Calculated properties

* OH-terminated amorphous SiO₂ (4.1 OH nm⁻²), band of the torsion of OH bonded to Si (one mode per cell) at the reacting site after the step O-H* + HfCl4 → O-HfCl3* + HCl, 1.5 nm² per periodic cell: rev-vdW-DF2 (remark: not checked against measurements; one small patch, and a learned potential made the glass; the product may have lower forms; less sure, as it couples to atoms that were held) per-cell infrared absorption intensity for light polarized normal to the surface 1.2 km/mol